## ordered K₀.₅Na₁.₅Te (P4̄m2), constrained to the KNa₃Se₂ lattice
r2SCAN results
mean distance to the nearest neighbour: 3.020 Å
mean distance from the Te site to its 8 nearest neighbours: 3.048 Å